Calculations on an orthorhombic (Pca2_1) Hf₀.₅Zr₀.₅O₂(001) ferroelectric capacitor with Mo(110) electrodes at zero bias (8 cation planes thick, ordered alloy, bcc Mo strained to fit the film, abrupt single-domain model, polarization counted from cubic fluorite, with Ti in place of the metal of the electrode's first plane at its top interface, polarized away from the top interface, planes counted from the interface that the polarization points away from) with r2SCAN+rVV10 (remark: not checked against measurements) yield an out-of-plane polar shift between the cation and anion sublattices at cation layer 2 of 0.30 angstrom, an out-of-plane polar shift between the cation and anion sublattices at cation layer 3 of 0.31 angstrom, an out-of-plane polar shift between the cation and anion sublattices at cation layer 4 of 0.31 angstrom, an out-of-plane polar shift between the cation and anion sublattices at cation layer 5 of 0.31 angstrom, an out-of-plane polar shift between the cation and anion sublattices at cation layer 6 of 0.32 angstrom and an out-of-plane polar shift between the cation and anion sublattices at cation layer 7 of 0.31 angstrom.